Calculated properties

| compound | symmetry | case | method | remark | result |
|---|---|---|---|---|---|
| unpassivated InAs(110) surface | - | reaction MeOH → OMe* + H* (dissociative adsorption), A = 1.57 nm² per surface cell | ωB97M-V//r2SCAN+rVV10 | not checked against measurements | E_ads of the unreacted molecule (negative = bound) -0.92 eV; energy of the product relative to the separated reactants 0.22 eV; reaction energy at the most stable site found, from separated reactants to product -0.15 eV |
| reaction Hf(CH3O)(MeCp)* → Hf(MeCp)* + CH3O* on Si-terminated HfSi(210) (axes b < c < a) | - | - | optB88-vdW//rev-vdW-DF2 | this method puts whole depositions too far uphill | Δ_rE for separately adsorbed species 1.05 eV |
| dissociation of adsorbed SiClOC(CH3)(CHC(CH3)(O)) into adsorbed SiOC(CH3)(CHC(CH3)(O)) and an adsorbed Cl atom on the Co/Si-terminated (110) surface of CoSi2 | - | - | harmonic transition-state theory on rev-vdW-DF2 | this method missed its lab check on barriers | log10 k_fwd (s⁻¹) at 200 °C 4.8; log10 k_fwd (s⁻¹) at 300 °C 6.2; log10 k_fwd (s⁻¹) at 400 °C 7.2; log10 of the reverse rate constant in s⁻¹ at 300 °C, per site at unit coverages 9.6 |
| polar orthorhombic Hf0.5Zr0.5O2 (space group Pca2_1) with 12.5% of the cations replaced by Ta and 6.25% of the anions replaced by N | - | zero pressure, single Hf14Zr14Ta4O60N4 SQS realization, uniform (no nucleation or domain walls) switching through the tetragonal phase | r2SCAN+rVV10 | the tetragonal structure is distorted | V/N_cation at the transition state 33.61 Å3; calculated E_g (at the transition state) 3.56 eV |
| α-cristobalite SiO2(101) surface with 4.9 single silanol groups per nm² | - | band of the Si-O stretch of OH bonded to Si (mixed with the motion of the slab's own bonds; bend of OH bonded to Si; the higher in wavenumber of 2 such; 6 modes per cell) at the reacting site after the step O-SiMe3* + BCl3 → O-BCl2* + SiMe3Cl (earlier: SiMe3(NMe2) binds at O-H and loses NMe2 as HNMe2), in-plane cell area of 1.6 nm² | PBEsol | such values missed their lab check in r2SCAN+rVV10; the product may have lower forms | harmonic vibrational frequency (intensity-weighted average) 955 cm^-1 |
| gaseous Ta(OMe)5 | - | name: pentamethoxotantalum | binary-encounter-Bethe (BEB) theory on G0W0 levels//ωB97X-D3(BJ) | not checked against measurements | peak total electron-impact ionisation cross-section 29.6 Å²; electron energy at the ionization cross section maximum 82 eV |
| gaseous Si(nBu)F2 | - | name: butyldifluorosilicon | binary-encounter-Bethe (BEB) theory on G0W0 levels//ωB97X-D3(BJ) | not checked against measurements | electron energy at the ionization cross section maximum 82 eV |
| beta-Si3N4 | P63/m | Hf on Si's site next to Si on N's site, charge -2, spin 1/2, on the N site with 3 Si at a mean 1.74 Å, about C1 symmetry, nucleus: Si with 4 N at 1.70 to 1.75 Å, 5.11 Å from the atom with the most spin | HSE06 | - | local spin population from Voronoi analysis 0.010 electrons; s-orbital spin population in the atom's PAW sphere 0.001 electrons; integrated p spin density inside the atomic PAW sphere 0.002 electrons; atomic d spin population ρ_d (PAW sphere) 0.003 electrons |